amorphous GeSe, reaction Ge-Se + HCl → Ge-Cl + H-Se of one molecule with one Ge-Se bond, at one 2.4 Å bond picked as typical, with the attacked Ge bonded to 4 Se, and the leaving Se to 2 Ge at an angle of 98° to the bond | rev-vdW-DF2 on r²SCAN+rVV10 geometries (remark: not checked against measurements; a learned potential made the glass) | insertion energy of the intact molecule from the gas phase to a site beside the bond in the empty glass 0.20 eV
OSG (SiCOH) with one methyl group per three Si atoms (modeled as Si30C10O55H30), reaction Si-CH3 + H2S → Si-SH + CH4 of one molecule with one Si-CH3 bond, a single 1.84 Å bond, picked for its low product energy, between the attacked Si (bound to 3 O, 1 C) and the leaving C (bound to 3 H, 1 Si, angles to the bond 110°, 111°, 112°) | r²SCAN on r²SCAN+rVV10 geometries (remark: not checked against measurements; the glass is a bond-switching model) | insertion energy of the intact molecule from the gas phase to a site beside the bond in the empty glass -0.22 eV
non-crystalline SiC hydrogenated to 42 at.% H (cell formula Si40C44H60), reaction Si-C + HBr → Si-Br + H-C of one molecule with one Si-C bond, for cleavage of one typical Si–C bond of length 1.92 Å, Si center bound to 4 C, departing C bound to 2 H and 2 Si, angles at C of 103°, 109° and 120° to the bond | PBE0-D3(BJ) on r²SCAN+rVV10 geometries (remark: not checked against measurements; the glass is a bond-switching model) | insertion energy of the intact molecule from the gas phase to a site beside the bond in the empty glass 2.74 eV
amorphous Zr2Al2O7, reaction Zr-O + NH3 → Zr-NH2 + H-O of one molecule with one Zr-O bond, at one 2.03 Å bond picked for a low transition state and for a low product, with the attacked Zr bonded to 7 O, and the leaving O to 1 Al and 2 Zr at angles of 104° and 129° to the bond | r²SCAN on r²SCAN+rVV10 geometries (remark: not checked against measurements; a learned potential made the glass; other bonds change too; the search is unsure in glasses with a metal) | insertion energy of the intact molecule from the gas phase to a site beside the bond in the empty glass 0.01 eV
amorphous SnO2, reaction Sn-O + H2 → Sn-H + H-O of one molecule with one Sn-O bond, at one 1.93 Å bond picked for a low transition state and for a low product, with the attacked Sn bonded to 5 O, and the leaving O to 2 Sn at an angle of 128° to the bond | r²SCAN on r²SCAN+rVV10 geometries (remark: not checked against measurements; a learned potential made the glass; the search is unsure in glasses with a metal) | insertion energy of the intact molecule from the gas phase to a site beside the bond in the empty glass 0.48 eV
amorphous As2Se3, reaction As-Se + HCl → As-Cl + H-Se of one molecule with one As-Se bond, at one 2.41 Å bond picked as typical, with the attacked As bonded to 3 Se, and the leaving Se to 2 As at an angle of 93° to the bond | r²SCAN on r²SCAN+rVV10 geometries (remark: not checked against measurements; a learned potential made the glass) | insertion energy of the intact molecule from the gas phase to a site beside the bond in the empty glass 1.26 eV
normal-density SiO2 continuous random network generated by bond switching, reaction Si-O + H2 → Si-H + H-O of one molecule with one Si-O bond, single typical site: bond length 1.61 Å, Si under attack with 4 O neighbors, departing O with 2 Si neighbors and a bond angle of 146° | r²SCAN+rVV10 (remark: not checked against measurements; the glass is a bond-switching model) | insertion energy of the intact molecule from the gas phase to a site beside the bond in the empty glass 0.08 eV
non-crystalline GeS2, reaction Ge-S + H2 → Ge-H + H-S of one molecule with one Ge-S bond, single typical site: bond length 2.26 Å, Ge under attack with 4 S neighbors, departing S with 2 Ge neighbors and a bond angle of 82° | r²SCAN+rVV10 (remark: not checked against measurements; a learned potential made the glass) | insertion energy of the intact molecule from the gas phase to a site beside the bond in the empty glass 0.22 eV
amorphous hydrogenated silicon-rich nitride (SiN:H) with 13 atomic percent hydrogen (simulation cell Si52N56H16), reaction Si-H + NH3 → Si-NH2 + H2 of one molecule with one Si-H bond, at one 1.48 Å bond picked as typical, with the attacked Si bonded to H at 1.48, N at 1.75, N at 1.76 and Si at 2.25 Å, and the leaving H to 1 Si | PBE0-D3(BJ) on r²SCAN+rVV10 geometries (remark: not checked against measurements; the glass is a bond-switching model) | insertion energy of the intact molecule from the gas phase to a site beside the bond in the empty glass -0.46 eV
x = 1.75 composition of a-SiOₓ modeled by Si40O70, reaction Si-O + HBr → Si-Br + H-O of one molecule with one Si-O bond, for a single 1.65 Å bond selected for its low transition-state energy, attacked Si coordinated by 3 O and 1 Si, leaving O by 2 Si, Si–O–Si angle 135° | PBE0-D3(BJ) on r²SCAN+rVV10 geometries (remark: not checked against measurements; the glass is a bond-switching model) | insertion energy of the intact molecule from the gas phase to a site beside the bond in the empty glass -0.19 eV
non-crystalline TiSi2O6, reaction Si-O + H2O → Si-OH + H-O of one molecule with one Si-O bond, one site chosen for a low-lying TS, bond length 1.61 Å, attacked Si neighbors: 4 O, leaving O neighbors: 1 Si + 2 Ti, angles to the bond: 111°, 138° | PBE0-D3(BJ) on r²SCAN+rVV10 geometries (remark: not checked against measurements; a learned potential made the glass; other bonds change too; the search is unsure in glasses with a metal; counted from a lower form of the glass) | insertion energy of the intact molecule from the gas phase to a site beside the bond in the empty glass -1.01 eV
amorphous GeO2, reaction Ge-O + HCl → Ge-Cl + H-O of one molecule with one Ge-O bond, at one 1.74 Å bond picked for a low product, with the attacked Ge bonded to 4 O, and the leaving O to 2 Ge at an angle of 136° to the bond | r²SCAN on r²SCAN+rVV10 geometries (remark: not checked against measurements; a learned potential made the glass) | insertion energy of the intact molecule from the gas phase to a site beside the bond in the empty glass -0.25 eV
non-crystalline Zn2SiO4, reaction Zn-O + HF → Zn-F + H-O of one molecule with one Zn-O bond, one representative bond of length 1.95 Å between the attacked Zn (bound to 4 O) and the departing O (bound to 1 Si and 2 Zn, at 109° and 135° to the bond) | PBE0-D3(BJ) on r²SCAN+rVV10 geometries (remark: not checked against measurements; a learned potential made the glass; the search is unsure in glasses with a metal) | insertion energy of the intact molecule from the gas phase to a site beside the bond in the empty glass -0.21 eV
non-crystalline Si4O5N2, reaction Si-O + HBr → Si-Br + H-O of one molecule with one Si-O bond, scission of a representative 1.66 Å bond, with 3 O and 1 N around the attacked silicon and 2 Si subtending 93° at the leaving oxygen | rev-vdW-DF2 on r²SCAN+rVV10 geometries (remark: not checked against measurements; a learned potential made the glass) | insertion energy of the intact molecule from the gas phase to a site beside the bond in the empty glass 1.39 eV
amorphous organosilica (SiCOH) with a quarter of its siloxane linkages replaced by Si-CH2-Si (represented by Si32C16O48H32), reaction Si-C + H2S → Si-SH + H-C of one molecule with one Si-C bond, attack at the Si of one SiO2C2 unit, 1.85 Å bond taken as typical, leaving C attached to 2 H and 2 Si at 110°, 110° and 111° to this bond | rev-vdW-DF2 on r²SCAN+rVV10 geometries (remark: not checked against measurements; the glass is a bond-switching model) | insertion energy of the intact molecule from the gas phase to a site beside the bond in the empty glass -0.57 eV
non-crystalline ZnSnO3, reaction Zn-O + NH3 → Zn-NH2 + H-O of one molecule with one Zn-O bond, one typical bond, r(Zn–O) = 1.91 Å, CN(attacked Zn) = 4 O, CN(leaving O) = 2 Zn + 1 Sn, θ at O = 103°, 117° relative to the bond | r²SCAN on r²SCAN+rVV10 geometries (remark: not checked against measurements; a learned potential made the glass; other bonds change too; the search is unsure in glasses with a metal; includes a lasting rearrangement of the glass) | insertion energy of the intact molecule from the gas phase to a site beside the bond in the empty glass 1.77 eV
hydrogenated amorphous silicon (a-Si:H) containing 10% hydrogen (H12Si108 supercell), reaction Si-H + HCl → Si-Cl + H2 of one molecule with one Si-H bond, one bond, 1.49 Å, low-TS site, attacked Si: H 1.49 Å, Si 2.34 Å, Si 2.36 Å, Si 2.37 Å, leaving H: 1 Si | rev-vdW-DF2 on r²SCAN+rVV10 geometries (remark: not checked against measurements; a learned potential made the glass; some cells of the glass have a lower form) | insertion energy of the intact molecule from the gas phase to a site beside the bond in the empty glass -0.46 eV
fluorosilicate glass (SiOF) with 7% F (modelled as Si36F8O68), reaction Si-O + H2S → Si-SH + H-O of one molecule with one Si-O bond, at one 1.63 Å bond picked for a low product, with the attacked Si bonded to 4 O, and the leaving O to 2 Si at an angle of 128° to the bond | rev-vdW-DF2 on r²SCAN+rVV10 geometries (remark: not checked against measurements; the glass is a bond-switching model) | insertion energy of the intact molecule from the gas phase to a site beside the bond in the empty glass 0.15 eV
non-crystalline La2Hf2O7, reaction La-O + H2O → La-OH + H-O of one molecule with one La-O bond, one 2.42 Å bond, chosen for its low-lying saddle point, between the attacked La (bonded to 6 O) and the leaving O (bonded to 1 Hf and 2 La, at 104° and 131° to the bond) | r²SCAN+rVV10 (remark: not checked against measurements; a learned potential made the glass; other bonds change too; the search is unsure in glasses with a metal; the energy may include a settling of the glass) | insertion energy of the intact molecule from the gas phase to a site beside the bond in the empty glass -1.04 eV
hydrogenated amorphous silicon carbonitride (a-SiCN:H, 21 at.% H, Si46N32C26H28 cell), reaction Si-C + H2 → Si-H + H-C of one molecule with one Si-C bond, for a representative 1.96 Å bond between the Si under attack (bound to 3 N, 1 C) and the leaving-group C (bound to 4 Si, at 111°, 122° and 127° to the bond) | rev-vdW-DF2 on r²SCAN+rVV10 geometries (remark: not checked against measurements; the glass is a bond-switching model; this glass's gap and easiest reactions may be those of defects) | insertion energy of the intact molecule from the gas phase to a site beside the bond in the empty glass 0.15 eV
Si22C22O33H66 model of organosilicate glass (SiCOH) with a methyl-to-silicon ratio of 1, reaction Si-CH3 + CH3OH → Si-OCH3 + CH4 of one molecule with one Si-CH3 bond, a single 1.85 Å bond, picked for its low TS energy, between the attacked Si (bound to 2 O, 2 C) and the leaving C (bound to 3 H, 1 Si, angles to the bond 111°, 111°, 112°) | PBE0-D3(BJ) on r²SCAN+rVV10 geometries (remark: not checked against measurements; the glass is a bond-switching model) | insertion energy of the intact molecule from the gas phase to a site beside the bond in the empty glass -0.31 eV
SiBCN glass (H atomic fraction 8%, model stoichiometry Si28B24N54C8H10), reaction Si-N + CH3OH → Si-OCH3 + H-N of one molecule with one Si-N bond, scission of a representative 1.78 Å bond, with 4 N around the attacked silicon and 3 Si around the leaving nitrogen, whose other bonds lie 111° and 122° from it | r²SCAN+rVV10 (remark: not checked against measurements; the glass is a bond-switching model; this glass's gap and easiest reactions may be those of defects) | insertion energy of the intact molecule from the gas phase to a site beside the bond in the empty glass 1.31 eV
non-crystalline La2Si2O7, reaction La-O + CH3OH → La-OCH3 + H-O of one molecule with one La-O bond, reaction at one typical 2.74 Å bond, where the attacked La has 7 O ligands and the departing O binds 4 La at 94°, 105° and 133° to that bond | rev-vdW-DF2 on r²SCAN+rVV10 geometries (remark: not checked against measurements; a learned potential made the glass; other bonds change too; the search is unsure in glasses with a metal) | insertion energy of the intact molecule from the gas phase to a site beside the bond in the empty glass 1.60 eV
amorphous silicon oxycarbide with 9% C and no H (modelled as Si42C10O64), reaction Si-O + H2S → Si-SH + H-O of one molecule with one Si-O bond, at one 1.63 Å bond picked as typical, with the attacked Si bonded to 4 O, and the leaving O to 2 Si at an angle of 134° to the bond | r²SCAN on r²SCAN+rVV10 geometries (remark: not checked against measurements; the glass is a bond-switching model) | insertion energy of the intact molecule from the gas phase to a site beside the bond in the empty glass -0.18 eV